When NaGeAs (P3m1, #156) is calculated with PBEsol, the shear modulus (Hill average) is 22.47 GPa, the Young's modulus (Hill average) is 55.97 GPa, the elastic constant C11 is 92.81 GPa, the elastic constant C12 is 22.16 GPa and the elastic constant C13 is 16.09 GPa.